Computed values

We ran r2SCAN+rVV10//rev-vdW-DF2 on the reaction MoH2(EtCp)2* → MoH(EtCp)2* + H* on Mo(110) precovered with 1.7 (EtCp) per nm² (1.75 nm² cell) (remark: the same calculation in rev-vdW-DF2 missed its lab check on clean surfaces' barriers) and found that its energy of the transition state relative to the gas-phase reactant is -4.21 eV and its energy of the transition state less that on the clean surface, both relative to the gas is 0.84 eV.
We ran r2SCAN+rVV10//rev-vdW-DF2 on Rh(acac)3* ⟶ Rh(CH3C(O)CHC(CH2)O)(acac)2* + H* over Rh(211) at a precoverage of 11.2 B nm⁻² (1.78 nm² cell, acac: acetylacetonate) (remark: the same calculation in rev-vdW-DF2 missed its lab check on clean surfaces' barriers; the slab's lower magnetic state isn't used) and found that its energy of the transition state relative to the gas-phase reactant is -2.31 eV and its energy of the transition state less that on the clean surface, both relative to the gas is 0.95 eV.
When CH3CH2I* dissociation to C2H5* + I* on CO/Ir(111) with 7.8 CO species/nm² (1.03 nm² cell) is calculated with r2SCAN+rVV10//rev-vdW-DF2 (remark: the same calculation in rev-vdW-DF2 missed its lab check on clean surfaces' barriers; the barrier may be too high, as the path starts above the reactants' lowest state; the layer rearranges into a higher form than its reference, and a lower one may exist; any barrier to entering the layer is left out; further bonds break past the saddle), the energy of the transition state relative to the gas-phase reactant is -0.30 eV.